Relaxed structures from a DFT study of these cases:
- Si on N's site with added H near the interface of Si3N4 on the polar faces of GaN
- Si on N's site near the interface of Si3N4 on the polar faces of GaN

They can include metastable forms and reference structures, such as a clean host or a free molecule. Learned potentials proposed many of the starting structures, and made any amorphous part.

A periodic cell (Ga75H22N145Si51, charge +4), relaxed in r2SCAN:
293
Lattice="11.4786 0 0 -0.4415 11.4701 0 -0.2932 -0.2245 23.9293" pbc="T T T"
H 7.227 10.34 0.01
N 10.153 1.218 0.439
N 0.019 6.614 0.538
N 9.173 4.379 0.666
N 6.114 4.964 0.744
N 6.982 1.95 0.788
N 3.83 2.699 0.831
N 0.754 3.545 0.827
N 2.155 8.85 0.808
N 10.525 9.621 0.78
N 4.292 11.083 0.781
N 1.675 0.424 0.882
N 3.044 5.756 0.889
N 8.285 7.338 0.918
N 5.239 8.07 0.861
N 7.407 10.405 1.001
Ga 8.726 2.479 1.242
Ga 1.767 7.032 1.338
Ga 10.113 7.824 1.328
Ga 9.218 10.962 1.306
Ga 0.375 1.676 1.362
Ga 5.682 3.157 1.396
Ga 10.934 4.846 1.393
Ga 7.831 5.531 1.422
Ga 4.761 6.256 1.39
Ga 0.826 10.156 1.372
Ga 6.517 0.264 1.452
Ga 3.381 0.893 1.459
Ga 2.565 4.047 1.458
Ga 6.972 8.615 1.511
Ga 3.902 9.33 1.483
N 0.346 1.717 3.335
N 8.786 2.478 3.261
N 10.956 4.79 3.307
N 7.852 5.502 3.337
N 1.704 7.08 3.317
N 10.085 7.819 3.315
N 9.206 10.919 3.299
N 6.522 0.181 3.402
N 3.459 0.93 3.405
N 5.641 3.233 3.353
N 2.56 3.987 3.395
N 4.804 6.302 3.356
N 6.965 8.612 3.419
N 3.887 9.354 3.403
N 0.798 10.108 3.358
Ga -0.029 6.546 3.921
Ga 8.272 7.296 3.904
Ga 10.514 9.637 3.927
Ga 1.672 0.436 3.99
Ga 10.08 1.22 3.989
Ga 7.002 1.978 3.953
Ga 3.893 2.716 4.017
Ga 0.798 3.483 3.985
Ga 9.198 4.242 3.954
Ga 6.08 5 3.99
Ga 3.025 5.787 3.962
Ga 5.204 8.073 4.034
Ga 2.112 8.851 4.015
Ga 7.439 10.41 3.996
Ga 4.335 11.143 4.052
N 8.234 7.287 5.846
N 7.006 1.971 5.927
N 0.814 3.484 5.946
N 9.213 4.259 5.915
N 6.089 5.002 5.933
N 3.025 5.784 5.929
N -0.032 6.519 5.871
N 1.679 0.433 5.966
N 10.094 1.204 5.96
N 3.892 2.725 5.966
N 5.2 8.084 5.972
N 2.109 8.865 5.974
N 10.515 9.605 5.982
N 7.456 10.396 5.96
N 4.34 11.147 5.997
Ga 10.03 7.745 6.183
Ga 10.982 4.754 6.547
Ga 7.85 5.503 6.516
Ga 6.557 0.196 6.597
Ga 3.447 0.953 6.613
Ga 0.381 1.714 6.622
Ga 8.757 2.479 6.574
Ga 5.663 3.219 6.576
Ga 2.58 4.007 6.588
Ga 4.786 6.285 6.579
Ga 1.737 7.066 6.56
Ga 6.967 8.618 6.55
Ga 3.882 9.366 6.606
Ga 9.201 10.912 6.624
Ga 0.813 10.145 6.651
H -0.192 7.653 7.973
N 8.76 2.526 8.53
N 5.668 3.218 8.531
N 11.008 4.783 8.52
N 7.838 5.504 8.463
N 4.835 6.288 8.534
N 1.855 7.079 8.53
Si 10.029 8.219 8.544
N 6.908 8.661 8.507
N 3.87 9.381 8.548
N 6.565 0.197 8.563
N 3.485 0.989 8.57
N 0.4 1.729 8.607
N 2.592 4.019 8.558
N 0.874 10.226 8.633
N 9.222 10.955 8.599
Ga 9.206 4.316 9.132
Ga 8.018 7.256 9.146
Ga 5.168 8.103 9.147
Ga 10.08 1.3 9.216
Ga 6.999 1.979 9.188
Ga 3.919 2.753 9.22
Ga 6.107 4.969 9.16
Ga 3.114 5.769 9.208
Ga 0.271 6.364 9.239
Ga 7.447 10.411 9.218
Ga 4.337 11.152 9.178
Ga 1.784 0.513 9.31
Ga 0.87 3.481 9.254
Ga 2.146 8.889 9.259
Ga 10.692 10.076 9.616
N 9.203 4.365 11.05
N 8.335 7.393 11.03
N 6.15 4.997 11.109
N -0.049 6.661 11.061
N 5.244 8.061 11.082
N 4.288 11.11 11.118
N 10.069 1.273 11.153
N 7.001 1.976 11.157
N 3.91 2.78 11.18
N 0.835 3.553 11.245
N 3.016 5.815 11.155
N 2.146 8.862 11.212
N 7.455 10.414 11.181
N 1.746 0.466 11.297
N 10.588 9.866 11.534
Ga 6.486 0.172 11.719
Ga 8.771 2.589 11.71
Ga 10.951 4.868 11.684
Ga 7.874 5.626 11.739
Ga 4.813 6.266 11.718
Ga 10.094 7.965 11.726
Ga 6.988 8.623 11.724
Ga 5.682 3.23 11.787
Ga 1.712 7.082 11.849
Ga 3.945 9.306 11.772
Ga 3.524 0.992 11.879
Ga 0.359 1.734 11.878
Ga 2.617 4.063 11.929
Ga 9.101 11.076 11.994
Ga 0.991 10.159 12.122
H 0.208 1.545 13.412
N 6.117 -0.008 13.549
H 3.828 1.153 13.466
N 8.94 2.965 13.562
N 10.796 5.209 13.595
N 8.08 5.785 13.642
N 5.017 6.105 13.611
N 10.001 7.814 13.616
N 6.987 8.286 13.598
N 2.969 4.274 13.819
N 1.414 7.128 13.755
N 4.07 8.684 13.759
N 5.591 3.143 13.874
N 9.034 0.008 13.965
H -0.016 4.539 14.018
N 1.602 9.821 14
H 6.564 3.383 14.1
Si 9.148 4.581 14.1
H 4.275 9.62 14.145
Si 8.406 7.428 14.157
Si 5.502 7.615 14.209
Si -0.215 6.842 14.274
Si 4.587 4.648 14.372
H 0.45 2.67 14.464
Si 2.404 8.336 14.502
H 9.334 10.983 14.521
Si 5.595 1.326 14.56
Si 6.962 11.181 14.634
Si 8.827 1.734 14.733
N 0.547 3.417 15.159
N 7.247 1.378 15.288
Si 2.163 3.923 15.288
Si 0.893 10.596 15.278
N 1.513 0.806 15.505
N 10.666 10.64 15.687
N 9.205 4.338 15.764
N 4.653 0.466 15.9
N 10.095 1.843 15.922
N 3.347 2.753 15.865
N 5.701 7.642 15.917
N 8.478 7.863 15.859
N 6.588 10.169 15.931
N -0.38 6.793 16.021
N 4.728 4.827 16.101
Si 10.611 3.464 16.189
N 2.814 8.031 16.188
Si -0.112 0.803 16.292
Si 3.014 1.17 16.271
H 9.034 5.122 16.381
N 1.964 5.266 16.416
Si 7.045 8.585 16.448
Si 9.808 7.584 16.906
Si 4.389 7.92 16.919
N 1.284 10.02 16.91
Si 5.276 10.868 16.917
Si 4.551 3.337 16.985
H 6.439 2.058 17.078
Si 3.463 5.396 17.215
Si 0.497 5.753 17.163
Si -0.37 10.193 17.31
N 4.24 9.58 17.523
N 11.081 4.209 17.627
Si 2.505 9.161 17.619
N 5.684 2.327 17.717
H 6.814 6.03 17.834
N 2.587 1.342 17.919
N -0.143 0.311 18.013
N 10.301 8.908 17.953
N 9.405 6.434 18.1
N 4.077 6.694 18.116
N 6.847 0.106 18.177
N 3.501 3.99 18.199
N 7.085 8.757 18.158
H 2 0.615 18.305
N 0.607 6.74 18.602
H 8.738 2.133 18.673
Si 7.932 5.975 18.789
Si 2.67 2.71 18.937
Si 7.371 10.351 18.888
N 9.645 2.197 19.129
Si 10.066 3.871 19.06
Si 5.899 1.247 19.159
N 8.365 4.417 19.339
N 2.113 8.834 19.344
Si 10.36 0.677 19.426
Si 10.572 6.503 19.385
N 8.976 10.665 19.509
Si 10.104 9.297 19.648
Si 6.506 8.119 19.72
Si 4.284 6.269 19.837
Si 1.613 7.254 19.947
N 4.979 -0.099 19.959
N 1.312 3.012 19.976
N 3.837 2.268 20.091
N 10.947 4.968 20.082
N 5.433 4.887 20.155
N 7.511 6.855 20.247
N 6.402 2.462 20.349
N 2.573 5.847 20.279
N 9.887 7.764 20.331
N 4.902 7.908 20.283
N 6.644 9.741 20.325
Si 7.125 4.021 20.432
N 2.141 0.3 20.495
Si 1.148 4.639 20.623
N -0.032 9.866 20.614
Si 1.716 10.047 20.59
Si 4.893 3.353 20.746
Si 3.773 0.717 20.791
Si 4.782 9.711 20.817
N 10.988 0.911 21.137
Si 1.126 1.572 21.053
H -0.396 10.672 21.142
N 0.678 7.347 21.548
Si 8.685 7.352 21.493
H 0.165 8.229 21.53
N 3.13 9.855 21.686
Si 7.257 10.082 21.924
N 8.356 0.272 22.147
N 7.356 4.282 22.164
N 0.78 4.812 22.329
N 8.196 8.727 22.337
N 4.502 3.621 22.398
N 9.542 6.001 22.356
N 5.527 10.131 22.411
H 7.56 0.807 22.517
N 4.075 0.923 22.465
Si 9.798 1.24 22.496
N 1.669 2.268 22.541
N 10.12 3.014 22.505
H 5.485 6.105 22.545
Si -0.174 6.213 22.649
Si 8.962 4.368 22.826
Si 5.776 4.708 22.927
Si 3.423 2.386 23.041
Si 0.374 3.327 23.035
Si 4.048 10.814 22.964
H 1.926 8.639 23.716
H 10.157 9.381 23.687
H 7.942 7.271 23.837
H 4.972 7.904 23.77

A periodic cell (Ga75H22N145Si51, charge +4), relaxed in r2SCAN:
293
Lattice="11.4786 0 0 -0.4415 11.4701 0 -0.2932 -0.2245 23.9293" pbc="T T T"
H 7.222 10.341 0.009
N 10.152 1.223 0.437
N 0.018 6.619 0.538
N 9.174 4.386 0.669
N 6.114 4.97 0.743
N 6.982 1.957 0.785
N 3.832 2.705 0.828
N 0.751 3.551 0.827
N 2.152 8.854 0.81
N 10.522 9.627 0.77
N 4.292 11.089 0.778
N 1.674 0.431 0.88
N 3.039 5.764 0.901
N 8.282 7.343 0.915
N 5.24 8.076 0.857
N 7.405 10.409 0.999
Ga 8.726 2.485 1.242
Ga 1.759 7.037 1.345
Ga 10.11 7.831 1.322
Ga 9.217 10.967 1.304
Ga 6.518 0.27 1.449
Ga 0.371 1.681 1.361
Ga 5.683 3.163 1.395
Ga 10.933 4.854 1.397
Ga 7.831 5.539 1.426
Ga 4.762 6.262 1.384
Ga 0.82 10.162 1.365
Ga 3.381 0.898 1.455
Ga 2.564 4.049 1.454
Ga 6.972 8.62 1.514
Ga 3.903 9.335 1.474
N 0.342 1.723 3.333
N 8.785 2.485 3.261
N 10.953 4.801 3.315
N 7.852 5.513 3.342
N 1.69 7.083 3.333
N 10.08 7.828 3.303
N 0.791 10.117 3.348
N 9.206 10.924 3.295
N 6.521 0.189 3.399
N 3.456 0.934 3.401
N 5.638 3.242 3.354
N 2.557 3.986 3.39
N 4.804 6.308 3.352
N 6.964 8.618 3.421
N 3.888 9.362 3.394
Ga 3.025 5.784 3.939
Ga -0.058 6.564 3.935
Ga 8.28 7.308 3.916
Ga 10.509 9.638 3.936
Ga 1.668 0.441 3.985
Ga 10.077 1.224 3.99
Ga 7.001 1.986 3.95
Ga 3.891 2.719 4.015
Ga 0.793 3.488 3.983
Ga 9.194 4.248 3.957
Ga 6.08 5.009 3.99
Ga 5.202 8.079 4.027
Ga 2.11 8.867 3.994
Ga 7.441 10.419 3.993
Ga 4.335 11.15 4.046
N 7.001 1.982 5.923
N 0.81 3.484 5.941
N 9.207 4.266 5.918
N 6.082 5.012 5.936
N 3.028 5.773 5.912
N -0.056 6.531 5.903
N 8.234 7.302 5.854
N 1.677 0.434 5.962
N 10.089 1.208 5.957
N 3.888 2.728 5.967
N 5.189 8.09 5.966
N 2.111 8.873 5.955
N 10.514 9.608 5.966
N 7.455 10.407 5.955
N 4.338 11.155 5.993
Ga 10.009 7.769 6.294
Ga 7.847 5.515 6.514
Ga 1.74 7.059 6.452
Ga 6.958 8.633 6.533
Ga 6.557 0.207 6.59
Ga 3.441 0.956 6.612
Ga 0.375 1.711 6.622
Ga 8.754 2.482 6.575
Ga 5.658 3.226 6.573
Ga 2.57 4.003 6.582
Ga 10.976 4.744 6.563
Ga 4.778 6.294 6.572
Ga 3.877 9.377 6.594
Ga 0.804 10.144 6.638
Ga 9.205 10.91 6.635
H 0.936 7.733 8.38
N 8.743 2.535 8.529
N 5.655 3.232 8.529
N 11.011 4.661 8.525
N 7.822 5.525 8.465
N 4.775 6.307 8.534
N 1.79 7.148 8.471
N 6.872 8.692 8.488
N 3.884 9.414 8.541
N 6.564 0.216 8.556
N 3.469 0.994 8.572
N 0.401 1.703 8.603
N 2.574 4.034 8.556
N 0.859 10.199 8.628
N 9.209 11.007 8.595
Si 10.134 7.995 8.661
Ga 9.187 4.307 9.133
Ga 7.978 7.303 9.099
Ga 5.154 8.117 9.149
Ga 10.071 1.309 9.214
Ga 6.995 1.994 9.186
Ga 3.91 2.759 9.219
Ga 6.085 4.986 9.154
Ga 3.079 5.753 9.234
Ga 7.457 10.431 9.201
Ga 4.353 11.187 9.178
Ga 1.76 0.497 9.309
Ga 0.866 3.444 9.267
Ga 0.057 6.303 9.271
Ga 2.212 9.014 9.333
Ga 10.607 10.012 9.541
N 8.384 7.398 10.986
N 9.223 4.36 11.053
N 6.163 5.008 11.1
N 0.001 6.597 11.138
N 5.262 8.068 11.081
N 4.299 11.114 11.116
N 10.077 1.276 11.156
N 7.007 1.983 11.156
N 3.918 2.784 11.177
N 3.029 5.817 11.153
N 2.173 8.86 11.241
N 7.465 10.42 11.169
N 1.758 0.455 11.295
N 0.853 3.524 11.259
N 10.598 9.855 11.505
Ga 6.499 0.178 11.718
Ga 8.779 2.586 11.714
Ga 10.976 4.828 11.729
Ga 7.901 5.623 11.72
Ga 4.831 6.271 11.717
Ga 10.149 7.952 11.732
Ga 7.016 8.632 11.707
Ga 5.691 3.237 11.786
Ga 3.975 9.318 11.804
Ga 3.529 0.993 11.877
Ga 0.367 1.713 11.887
Ga 2.623 4.054 11.938
Ga 1.729 7.066 11.868
Ga 9.12 11.07 11.979
Ga 0.984 10.158 12.119
H 0.214 1.517 13.42
N 6.123 -0.01 13.545
H 3.836 1.157 13.463
N 8.945 2.965 13.565
N 10.805 5.195 13.627
N 8.098 5.789 13.626
N 5.025 6.107 13.607
N 10.022 7.812 13.619
N 7.007 8.279 13.579
N 2.971 4.28 13.818
N 1.433 7.127 13.771
N 4.088 8.691 13.768
N 5.596 3.146 13.868
N 9.04 0.007 13.961
N 1.61 9.821 14
H 6.569 3.386 14.097
H -0.015 4.527 14.066
Si 9.153 4.58 14.109
Si 8.426 7.429 14.152
Si 5.518 7.613 14.205
H 4.295 9.621 14.167
Si -0.199 6.836 14.283
Si 4.589 4.65 14.37
H 0.459 2.658 14.477
Si 2.415 8.34 14.508
H 9.34 10.981 14.516
Si 5.599 1.326 14.558
Si 6.97 11.182 14.631
Si 8.834 1.731 14.733
N 0.557 3.404 15.172
N 7.252 1.378 15.284
Si 2.174 3.917 15.289
Si 0.902 10.595 15.279
N 1.522 0.804 15.507
N 10.676 10.638 15.689
N 9.201 4.333 15.774
N 4.661 0.462 15.9
N 10.099 1.839 15.925
N 3.362 2.748 15.859
N 5.716 7.642 15.912
N 8.489 7.864 15.855
N 6.598 10.168 15.926
N -0.37 6.792 16.027
N 4.733 4.829 16.098
Si 10.614 3.459 16.196
N 2.827 8.032 16.191
Si -0.103 0.801 16.293
Si 3.022 1.17 16.274
H 9.04 5.118 16.391
N 1.97 5.263 16.417
Si 7.058 8.586 16.447
Si 9.817 7.585 16.907
Si 4.404 7.918 16.919
N 1.295 10.019 16.911
Si 5.286 10.869 16.916
Si 4.557 3.337 16.982
H 6.447 2.059 17.076
Si 3.471 5.396 17.214
Si 0.505 5.75 17.168
Si -0.359 10.193 17.312
N 4.253 9.578 17.524
N 11.085 4.209 17.631
Si 2.517 9.161 17.621
N 5.691 2.328 17.715
H 6.822 6.031 17.835
N 2.594 1.344 17.92
N -0.136 0.311 18.014
N 10.31 8.908 17.955
N 9.411 6.436 18.101
N 4.088 6.693 18.115
N 6.855 0.108 18.175
N 3.509 3.992 18.198
N 7.095 8.759 18.157
H 2.018 0.612 18.313
N 0.614 6.739 18.605
H 8.746 2.134 18.668
Si 7.938 5.978 18.791
Si 2.677 2.713 18.935
Si 7.379 10.353 18.888
N 9.65 2.197 19.129
Si 10.071 3.873 19.065
Si 5.906 1.249 19.156
N 8.372 4.419 19.342
N 2.121 8.836 19.345
Si 10.366 0.678 19.426
Si 10.578 6.505 19.386
N 8.983 10.666 19.509
Si 10.111 9.298 19.649
Si 6.513 8.121 19.72
Si 4.292 6.27 19.837
Si 1.62 7.256 19.95
N 4.984 -0.096 19.956
N 1.32 3.016 19.977
N 3.843 2.271 20.09
N 10.953 4.97 20.085
N 5.441 4.889 20.156
N 7.516 6.857 20.247
N 6.408 2.464 20.349
N 2.581 5.85 20.282
N 9.894 7.766 20.332
N 4.908 7.911 20.282
N 6.649 9.744 20.324
Si 7.13 4.024 20.433
N 2.146 0.303 20.496
Si 1.155 4.642 20.625
N -0.025 9.868 20.614
Si 1.722 10.05 20.59
Si 4.899 3.356 20.746
Si 3.779 0.72 20.789
Si 4.787 9.715 20.815
N 10.992 0.915 21.138
Si 1.131 1.575 21.054
H -0.39 10.675 21.141
Si 8.69 7.356 21.492
H 0.172 8.231 21.532
N 0.686 7.35 21.551
N 3.137 9.858 21.685
Si 7.263 10.087 21.923
N 8.36 0.276 22.144
N 7.359 4.285 22.165
N 0.786 4.816 22.331
N 8.201 8.731 22.335
N 4.505 3.626 22.397
N 9.546 6.004 22.356
N 5.532 10.135 22.409
H 7.563 0.81 22.515
N 4.08 0.928 22.463
Si 9.801 1.244 22.495
N 1.67 2.272 22.542
N 10.122 3.019 22.504
H 5.489 6.11 22.544
Si -0.169 6.217 22.649
Si 8.964 4.373 22.828
Si 5.779 4.712 22.926
Si 3.426 2.39 23.038
Si 0.375 3.331 23.035
Si 4.052 10.819 22.96
H 1.92 8.632 23.717
H 10.149 9.387 23.678
H 7.934 7.275 23.833
H 4.978 7.91 23.766

A periodic cell (Ga75H22N145Si51, charge +2, net moment 2 μB), relaxed in r2SCAN:
293
Lattice="11.4786 0 0 -0.4415 11.4701 0 -0.2932 -0.2245 23.9293" pbc="T T T"
H 7.135 10.329 -0.002
N 10.152 1.241 0.421
N 0.029 6.621 0.524
N 9.178 4.399 0.672
N 6.986 1.968 0.805
N 3.837 2.716 0.83
N 0.76 3.565 0.822
N 6.124 4.978 0.754
N 3.066 5.757 0.84
N 2.162 8.858 0.823
N 10.534 9.639 0.78
N 4.303 11.093 0.774
N 1.678 0.434 0.92
N 8.282 7.348 0.901
N 5.252 8.07 0.866
N 7.387 10.409 0.975
Ga 8.729 2.505 1.236
Ga 9.194 10.989 1.238
Ga 0.376 1.697 1.332
Ga 1.791 7.01 1.296
Ga 10.116 7.821 1.273
Ga 6.519 0.282 1.449
Ga 3.396 0.91 1.427
Ga 5.685 3.177 1.396
Ga 10.941 4.861 1.387
Ga 7.835 5.547 1.431
Ga 4.752 6.254 1.395
Ga 0.839 10.174 1.372
Ga 2.577 4.077 1.451
Ga 6.982 8.622 1.514
Ga 3.926 9.34 1.457
N 9.177 10.972 3.228
N 0.326 1.768 3.315
N 8.785 2.513 3.271
N 10.955 4.815 3.309
N 1.706 7.059 3.289
N 10.087 7.826 3.258
N 6.521 0.203 3.406
N 3.498 0.96 3.383
N 5.649 3.263 3.365
N 2.563 3.994 3.405
N 7.862 5.532 3.355
N 4.809 6.316 3.376
N 6.986 8.627 3.426
N 3.924 9.366 3.384
N 0.819 10.118 3.435
Ga 10.441 9.656 3.8
Ga 1.696 0.536 3.863
Ga -0.036 6.574 3.91
Ga 8.302 7.32 3.93
Ga 2.179 8.789 3.925
Ga 10.073 1.247 3.978
Ga 7.006 2.003 3.955
Ga 3.907 2.741 4.023
Ga 0.794 3.519 3.994
Ga 9.205 4.271 3.974
Ga 6.093 5.026 4.008
Ga 3.029 5.788 3.972
Ga 5.23 8.079 4.043
Ga 7.438 10.435 3.992
Ga 4.34 11.158 4.051
N 10.458 9.682 5.786
N 1.692 0.498 5.898
N 7.007 1.989 5.935
N 9.222 4.295 5.947
N -0.039 6.544 5.855
N 8.282 7.336 5.88
N 2.135 8.822 5.926
Ga 0.803 10.149 5.889
N 10.088 1.232 5.951
N 3.898 2.734 5.978
N 0.806 3.507 5.966
N 6.103 5.031 5.954
N 3.011 5.802 5.955
N 5.206 8.1 5.983
N 7.45 10.419 5.957
N 4.328 11.15 6.002
Ga 10.089 7.849 6.253
Ga 6.551 0.213 6.604
Ga 3.445 0.961 6.626
Ga 0.367 1.729 6.629
Ga 8.758 2.508 6.588
Ga 5.669 3.242 6.589
Ga 2.582 4.011 6.606
Ga 10.989 4.793 6.582
Ga 7.866 5.556 6.553
Ga 4.779 6.3 6.594
Ga 1.684 7.054 6.591
Ga 6.981 8.638 6.569
Ga 3.878 9.37 6.617
Ga 9.199 10.936 6.628
H 0.592 10.223 7.931
N 8.759 2.582 8.541
N 5.665 3.229 8.54
N 7.831 5.555 8.494
N 4.79 6.291 8.548
N 6.883 8.681 8.518
N 6.521 0.208 8.569
N 3.445 0.969 8.582
N 0.398 1.725 8.612
N 2.605 3.993 8.57
N 11.1 4.806 8.602
N 1.681 6.984 8.597
Ga 10.174 7.976 8.579
N 3.801 9.347 8.557
N 9.164 11.06 8.587
N 0.8 10.215 8.922
Ga 10.065 1.334 9.23
Ga 6.998 1.993 9.197
Ga 3.926 2.734 9.236
Ga 9.206 4.366 9.154
Ga 6.1 4.987 9.175
Ga 3.072 5.743 9.233
Si 0.115 6.398 9.2
Ga 8.041 7.326 9.212
Ga 5.151 8.1 9.164
Ga 7.426 10.431 9.214
Ga 4.298 11.134 9.197
Ga 0.893 3.464 9.288
Ga 2.099 8.819 9.316
Ga 1.752 0.541 9.397
Ga 10.437 9.989 9.598
N 0.006 6.567 10.966
N 9.204 4.36 11.067
N 6.143 4.982 11.119
N 8.301 7.371 11.094
N 5.232 8.056 11.093
N 4.268 11.091 11.132
N 10.061 1.263 11.169
N 6.996 1.969 11.16
N 3.909 2.751 11.188
N 3.027 5.786 11.164
N 2.133 8.823 11.243
N 7.437 10.412 11.183
N 0.846 3.508 11.273
N 1.734 0.455 11.355
N 10.538 9.832 11.541
Ga 6.47 0.168 11.732
Ga 8.764 2.581 11.723
Ga 10.968 4.827 11.693
Ga 4.812 6.255 11.737
Ga 10.085 7.917 11.71
Ga 5.675 3.218 11.808
Ga 7.858 5.61 11.772
Ga 6.974 8.622 11.752
Ga 3.93 9.289 11.806
Ga 3.514 0.976 11.922
Ga 0.341 1.711 11.927
Ga 1.714 7.029 11.861
Ga 2.623 4.037 11.962
Ga 9.081 11.064 12.019
Ga 0.948 10.124 12.126
H 3.807 1.142 13.494
H 0.156 1.512 13.451
N 6.111 0.004 13.561
N 8.935 2.956 13.57
N 10.803 5.189 13.595
N 5.022 6.102 13.62
N 10.006 7.781 13.603
N 6.986 8.282 13.618
N 8.075 5.768 13.669
N 2.963 4.276 13.817
N 1.407 7.119 13.752
N 4.068 8.679 13.772
N 5.589 3.14 13.874
N 9.025 0.003 13.981
H -0.01 4.521 14.027
N 1.592 9.809 14
H 6.56 3.383 14.105
Si 9.151 4.571 14.113
Si 8.408 7.417 14.161
Si 5.503 7.606 14.226
H 4.267 9.61 14.173
Si -0.211 6.825 14.281
Si 4.57 4.647 14.379
H 0.459 2.648 14.477
Si 2.396 8.323 14.516
H 9.327 10.978 14.537
Si 5.584 1.329 14.595
Si 6.952 11.184 14.651
Si 8.825 1.732 14.751
N 0.56 3.401 15.162
N 7.246 1.38 15.304
Si 2.186 3.899 15.287
Si 0.904 10.596 15.284
N 1.524 0.804 15.512
N 10.676 10.638 15.688
N 9.218 4.324 15.773
N 4.654 0.442 15.916
N 10.103 1.836 15.925
N 3.381 2.728 15.855
N 5.704 7.639 15.929
N 8.487 7.87 15.856
N 6.586 10.166 15.939
N -0.38 6.784 16.021
N 4.722 4.825 16.103
Si 10.629 3.456 16.195
N 2.811 8.031 16.191
Si -0.099 0.799 16.296
Si 3.025 1.169 16.293
H 9.051 5.107 16.393
N 1.964 5.252 16.405
Si 7.05 8.584 16.454
Si 9.814 7.582 16.909
Si 4.385 7.918 16.926
N 1.295 10.023 16.915
Si 5.272 10.855 16.939
Si 4.548 3.332 16.996
H 6.432 2.052 17.076
Si 3.457 5.386 17.217
Si 0.512 5.747 17.165
Si -0.361 10.191 17.314
N 4.253 9.567 17.548
N 11.09 4.205 17.629
Si 2.516 9.161 17.624
N 5.702 2.347 17.731
H 6.815 6.036 17.841
N 2.592 1.343 17.935
N -0.14 0.311 18.012
N 10.309 8.908 17.951
N 9.402 6.425 18.09
N 4.072 6.688 18.116
N 6.862 0.109 18.182
N 3.501 3.992 18.206
N 7.098 8.757 18.162
H 2.047 0.602 18.348
N 0.612 6.744 18.594
H 8.74 2.137 18.667
Si 7.931 5.982 18.799
Si 2.672 2.722 18.941
Si 7.381 10.35 18.889
N 9.646 2.199 19.126
Si 10.068 3.879 19.064
Si 5.923 1.261 19.161
N 8.361 4.418 19.34
Si 10.362 0.677 19.422
Si 10.572 6.505 19.375
N 2.114 8.841 19.35
N 8.986 10.663 19.511
Si 6.508 8.114 19.725
Si 10.116 9.288 19.656
Si 4.284 6.267 19.838
Si 1.613 7.259 19.949
N 4.983 -0.078 19.96
N 1.299 3.018 19.968
N 3.812 2.291 20.127
N 10.935 4.974 20.085
N 5.434 4.892 20.173
N 2.571 5.849 20.278
N 7.503 6.85 20.253
N 9.905 7.761 20.323
N 4.901 7.914 20.284
N 6.646 9.743 20.324
N 6.404 2.462 20.376
Si 7.117 4.028 20.434
N 2.146 0.307 20.511
Si 1.135 4.646 20.609
N -0.024 9.878 20.615
Si 1.721 10.054 20.594
Si 3.778 0.731 20.795
Si 4.899 3.357 20.753
Si 4.787 9.723 20.807
N 10.992 0.929 21.135
Si 1.133 1.587 21.05
H -0.383 10.696 21.124
Si 8.697 7.366 21.47
H 0.17 8.227 21.525
N 0.711 7.362 21.567
N 3.143 9.866 21.689
Si 7.271 10.086 21.917
N 8.364 0.283 22.135
N 7.361 4.295 22.173
N 0.784 4.822 22.319
N 8.217 8.74 22.331
H 7.554 0.831 22.448
N 4.514 3.635 22.41
N 9.546 6.019 22.361
N 5.539 10.139 22.412
N 4.078 0.935 22.475
Si 9.799 1.264 22.471
N 1.672 2.283 22.542
N 10.12 3.034 22.507
H 5.497 6.125 22.561
Si -0.164 6.225 22.625
Si 8.966 4.391 22.82
Si 5.783 4.723 22.927
Si 4.059 10.825 22.949
Si 3.428 2.406 23.034
Si 0.381 3.346 23.026
H 1.92 8.659 23.728
H 10.204 9.407 23.685
H 7.92 7.274 23.818
H 4.991 7.889 23.774
